r²SCAN+rVV10 run on anatase TiO2 co-doped with 4 Sc and 4 Ta on Ti sites per 8 formula units, lowest arrangement found, stress-free, space group P2/c (remark: not checked against measurements) finished: effective coordination number of Ta = 5.8, largest displacement of Ta from its ideal site = 0.05 Å, largest displacement of O from its ideal site = 0.09 Å
r2SCAN run on Al2 Cu1 (space group I4/mcm), interstitial argon (Ar_i) diffusion, at the highest saddle for diffusion along [001], Ar next to 8 Al, host Al displaced off the lattice sites finished: shortest Ar-Al distance = 2.38 Å, distance of Ar from the nearest ideal Al site (a vacated one) = 1.36 Å, length of Ar's hop = 1.19 Å
ωB97M-V/SMD//B3LYP-D4 with 12 explicit outer waters run on ligand-exchange equilibrium [TaO(OH)3(H2O)2] + NH2OH ⇌ [Ta(NH2O)(OH)4(H2O)] + H2O in water, ligand, in any protonation state: hydroxylamine (remark: not checked against measurements, and ωB97M-V/SMD's mean absolute error on binding constants is 1.8 log units) finished: log10 of the equilibrium constant at 25 °C = 4.8, standard Gibbs energy of reaction at 25 °C = -27.1 kJ/mol
r²SCAN-D4//ωB97X-D3(BJ) run on gas-phase dissociative ionization e⁻ + HfCl4(SMe2) → HfCl3(SMe2)⁺ + Cl + 2 e⁻ (remark: not checked against measurements) finished: thermochemical threshold energy at 0 K = 10.84 eV
HSE06 run on polar orthorhombic (Pca21) HfO2 with Lu on 12.5% of the cation sites and compensating vacancies on 3.12% of the O sites, stress-free, one quasi-random Hf28Lu4O62 cell, single domain, axis 1 the long one and 3 along the polarization as counted from fluorite (remark: not checked against measurements) finished: piezoelectric constant e33 = -0.52 C/m², piezoelectric constant e31 = -0.36 C/m², piezoelectric constant e32 = -0.92 C/m², piezoelectric constant e15 = 0.12 C/m², piezoelectric constant e24 = 0.59 C/m²
r2SCAN run on amorphous InGaZnO4 of low density (5.53 g/cm³), Zn atom (bonded to 4 O and 1 H; to 4 O without the defect; 1.71 Å from the defect) at interstitial H (charge -1; as H on metal; nearest metals Ga at 1.6 Å, Zn at 1.7 Å, Ga at 3.1 Å, Ga at 3.1 Å and Ga at 3.1 Å) (remark: such values missed their lab check; a learned potential made the glass; usually not the lowest form at this charge) finished: quadrupole coupling C_Q of ⁶⁷Zn = 17.3 MHz, field-gradient asymmetry η = 0.24
harmonic transition-state theory on rev-vdW-DF2 run on the reaction SiN(CH3)2* → N(CH3)2* + Si* on Si-terminated TiSi(210) (axes b < c < a) (remark: this method missed its lab check on barriers) finished: log10 of the forward rate constant in s⁻¹ (200 °C) = 5.2, log10 of the forward rate constant in s⁻¹ (300 °C) = 6.6, log10 of the forward rate constant in s⁻¹ (400 °C) = 7.7, log10 of the backward rate constant in s⁻¹ (300 °C, per site at unit coverages) = 9.0
rev-vdW-DF2 run on the reaction CH3CCHC* → CH2CCHC* + H* on Co/Si-terminated CoSi2(110) (remark: this method missed its lab check) finished: activation barrier from the adsorbed reactant = 0.51 eV
PBEsol run on periodic anatase TiO2/ZrO2 (001) heterostructure, 2 and 2 cation planes in turn, stress-free, space group P21/m, the ideal anatase cell's axes a ≤ b (remark: the same calculation in r2SCAN+rVV10 missed its lab check) finished: soft-mode frequency along a = 50 cm-1, soft-mode frequency along b = 162 cm-1, soft-mode frequency along c = 295 cm-1, soft-mode share of the ionic permittivity along a = 0.23, soft-mode share of the ionic permittivity along b = 0.10, soft-mode share of the ionic permittivity along c = 0.10
rev-vdW-DF2 run on Mo(321) with adsorbed MoBr3 (remark: some starts fell apart, so it may be short-lived) finished: shortest bond from adsorbate Mo to surface Mo = 2.32 Å, shortest bond from adsorbate Br to surface Mo = 2.62 Å, longest Mo-Br bond length within the adsorbate = 2.79 Å
r²SCAN+rVV10 run on polar orthorhombic (Pca21) ZrO2 with Ca on 3.12% of the cation sites and compensating vacancies on 1.56% of the O sites, (001) film at -1% biaxial strain, one quasi-random Zr31CaO63 cell finished: mean Born effective charge of Ca = 2.56 e, mean Born effective charge of Zr = 5.35 e, mean Born effective charge of O = -2.67 e
LC-ωPBE-D3(BJ)/SMD//B3LYP-D4 run on Si–H oxidation in Si(SiH3)2(OH)–H (Si cluster model) by H2O2(aq), 3 further explicit waters, etchant at 1 mol/L, multistep oxidation (remark: this method missed its lab check) finished: Gibbs energy barrier at 25 °C (largest rise from the reactants or any minimum reached first) = 150.3 kJ/mol, log10 of the Eyring rate per bond in s⁻¹ (25 °C, 1 mol/L of etchant) = -13.5